Formula	Symmetry	System	Functional	Result	lab value
CaTi4Sn3O12	P-1	-	DFT (PBEsol)	calculated band gap 1.41 eV	-
AgTe5	Cmcm	-	r2SCAN+D4	shear modulus 12 GPa; Young's modulus 34 GPa	-
Zn7Mg3Li10N10	P-4m2	-	DFT (r2SCAN)	net magnetic moment 0.00 μB per atom	-
SrO	P63/mmc	-	DFT (r2SCAN)	density 5.04 g/cm³; energy above competing phases 48 meV/atom; cohesive energy 5.25 eV/atom	SrO (Fm-3m): density = 4.9 g/cm³, cohesive energy = 240 kcal/mol, or 5.2 eV per atom
LuCu	Cmcm	(150) surface	DFT (r2SCAN)	work function 3.28 eV	-
AsTeSe	C2/m	interstitial hydrogen	the study of a defect (r2SCAN+rVV10, against HSE06's band edges)	defect's formation energy in mid-gap, under the growth that favours it 1.08 eV	-
Tl2Hf5B8	P-6m2	-	DFT (r2SCAN)	density 12.05 g/cm³; energy above competing phases 22 meV/atom; cohesive energy 6.54 eV/atom; states at Fermi level 0.20 per eV per atom	-
CuPt-ordered AlGaAs2	-	-	r2SCANh	calculated least direct gap 1.86 eV; calculated band gap with spin-orbit coupling 1.75 eV; density 4.51 g/cm³; energy above competing phases 4 meV/atom	-
Hf2Te11	C2/m	-	r2SCAN+D4	calculated band gap 0.00 eV	-
Al2CuLiSe4	Pc	-	r2SCAN+rVV10	density 4.14 g/cm³; energy above competing phases 9 meV/atom; cohesive energy 3.99 eV/atom	-
Ta4Hf2SrN10	Amm2	-	DFT (r2SCAN)	formation energy -1.36 eV per atom	-
TiZr4HfMg2N8	I4/mmm	-	DFT (r2SCAN)	net magnetic moment 0.03 μB per atom	-
Ti4Sr3K2O11F2	I4/mmm	-	hybrid DFT (HSE06)	calculated least direct gap 3.67 eV	-
Hf2Se3	Fddd	(1 1 1) face	DFT (r2SCAN)	surface energy 0.57 J/m²	-
Ag2Ti3N2	R-3m	-	DFT (r2SCAN)	bulk modulus 151 GPa	-
ErOF	R-3m	(0001) surface	DFT (r2SCAN)	surface energy 0.55 J/m²	-